DFT results

Compound; Space group; Method; Interband ε2 (0.5 eV); Interband ε2 (0.75 eV); Interband ε2 (1 eV); Interband ε2 (1.25 eV); Interband ε2 (1.5 eV); Interband ε2 (2 eV)
Mg2Zn3Ga8; C2/m; DFT-r2SCAN; 103; 81; 66; 62; 55; 44